crystal	space group	case	method	remark	result
antipolar orthorhombic (Pbca) Hf0.5Zr0.5O2 with Pr on 6.25% of the cation sites and compensating vacancies on 1.56% of the O sites	-	stress-free, one quasi-random Hf15Zr15Pr2O63 cell	HSE06 on r2SCAN+rVV10 geometries	not checked against measurements	energy relative to the polar Pca21 phase -4.3 meV per formula unit
Si(100)-(2×1), with one Cl on each dimer atom	-	one impact of a neutral 75 eV Ar atom, incident along the normal, aimed at a point 0.1 Å from the highest atom, which is Cl, on a line that passes 0.10 Å from Cl 1.9 Å above the top and 0.67 Å from Si at the top, slab at 0 K	r2SCAN molecular dynamics	not checked against measurements; the slab is thin for this impact; not converged with the k-mesh; a longer run might end differently; one trajectory, not a mean	number of the slab's bonds left broken (between the atoms that remain, after relaxing) 25; number of new bonds in the slab (between the atoms that remain, after relaxing) 33
a single Pb adatom on Ru(0001), with a full layer of H in fcc hollows	-	-	rev-vdW-DF2	the same calculation in r2SCAN+rVV10 missed its lab check on barriers	hopping diffusion barrier in the easiest direction 0.043 eV
amorphous In-Ga oxide (In:Ga = 1:2)	-	O atom (bonded to 1 In and 2 Ga; 2.57 Å from the defect) at interstitial H (charge -1; as a hydroxyl; nearest metals Ga at 2.5 Å, In at 2.7 Å, Ga at 3.1 Å, In at 3.2 Å and Ga at 3.2 Å)	r²SCAN	such values missed their lab check; a learned potential made the glass; the structure isn't a minimum in HSE06; metals trap two of the electrons, and in HSE06 such forms are almost never as stable as charge +1; includes a lasting rearrangement of the glass	quadrupole coupling C_Q of ¹⁷O 5.14 MHz; field-gradient asymmetry η 0.28
isolated F adatom on V(110)	-	-	transition-state theory on RPBE with PBEsol's prefactor	the same calculation in r2SCAN+rVV10 missed its lab check on barriers; the program warned about an electronic state; the slab's magnetism may be an artefact	rate per path of hopping in the easiest direction (25 °C) 2.1e+10 s⁻¹; rate per path of hopping in the easiest direction (100 °C) 6.1e+10 s⁻¹; rate per path of hopping in the easiest direction (250 °C) 2.1e+11 s⁻¹
In2O3	Ia-3	bixbyite, tensile strain along [111] with the remaining stresses zero	r²SCAN	not checked against measurements; earlier instabilities weren't tested	engineering tensile strain at the peak stress 13.3 %
substitutional Ir at the Si site 4.2 Å below the Si-terminated (011) surface of MnP-type RhSi	-	lattice parameters b < a < c	rev-vdW-DF2	-	height of Ir above the clean surface's top atoms -4.18 Å; displacement of Ir from the lattice site 0.26 Å; distance from Ir to the nearest Si 2.38 Å; distance from Ir to the nearest Rh 2.57 Å; Bader charge of Ir -0.69 e; largest displacement of a host atom 0.34 Å
Si2N2O	-	recoiling O atom, sinoite structure, axes c < b < a, bonded to 2 Si, 200-atom cell at 0 K, kicked along [-0.18 0.26 1], 61° from pointing at a bonded neighbour, on a line that passes 1.3 Å from the N atom 2.5 Å ahead, one trajectory after a recoil of 18.8 eV	r2SCAN molecular dynamics	-	distance of the struck atom from its site (at 27.48 fs) 2.65 Å; distance of the struck atom from its site (at 41.64 fs) 3.26 Å; distance of the struck atom from its site (at 63.57 fs) 3.18 Å; distance of the struck atom from its site (at 92.56 fs) 3.14 Å; distance of the struck atom from its site (at 139.1 fs) 2.57 Å; distance of the struck atom from its site (at 208.52 fs) 2.56 Å
4H polytype of SiC (P6₃mc) with cadmium substituted for 2.78% of its silicon atoms (1.3×10²¹ dopants per cm³)	-	r2SCAN cell dimensions of the dopant-free crystal, periodic neutral dopants, h site 4-fold coordinated by C, local point group 3m, spin-orbit effects excluded	HSE06 on r2SCAN geometries	not checked against measurements; another form is close in energy, and other methods may prefer it	theoretical gap between the doped cell's filled and empty bands (at the sampled k-points) 0.185 eV
chlorine adatom on Si-terminated NbSi2(10-12) bearing 5.2 preadsorbed chlorine atoms per square nanometre	-	lateral cell area: 1.53 nm²	RPBE//rev-vdW-DF2	the same calculation in rev-vdW-DF2 missed its lab check on clean surfaces	adsorption energy (negative if bound) -3.11 eV; change in adsorption energy from the clean surface (positive if weaker) 0.11 eV
reaction of the SiO2 model cluster Si(OSiH3)2(OH)-OH with HF2⁻ and NH4⁺ in water that breaks the Si–O bond	-	extra explicit H2O: 3, etchant: 1 mol/L, preassociated, mechanism: associative	PBE0-D3(BJ)/SMD//B3LYP-D4	this method missed its lab check	Gibbs energy of the reactant complex relative to the separated reactants (25 °C) 6.2 kJ/mol; Gibbs energy of the first transition state relative to the separated reactants (Si-F forms, 25 °C) 52.9 kJ/mol; Gibbs energy of the first intermediate relative to the separated reactants (adduct, 25 °C) 38.0 kJ/mol; Gibbs energy of the second transition state relative to the separated reactants (H transfer, 25 °C) 57.4 kJ/mol; Gibbs energy of the second intermediate relative to the separated reactants (adduct, 25 °C) 34.8 kJ/mol; Gibbs energy of the third intermediate relative to the separated reactants (adduct, 25 °C) 36.3 kJ/mol
a Si dangling bond (backed by three O) with added Br near the interface of SiO2 on the polar faces of 4H-SiC	-	4.6 Å into the amorphous SiO2 from interface 1, the Si face, (0001), of 4H-SiC against SiO2	HISS	one site in one model; the site was built around H, so may be tight; a lower structure may be missing; not checked against measurements	passivation reaction energy (negative if exothermic) exchanging atoms with Br2 molecules (Fermi level at mid-gap of 4H-SiC) -2.22 eV; passivation reaction energy (negative if exothermic) from HBr, releasing 1/2 H2 (Fermi level at mid-gap of 4H-SiC) -1.65 eV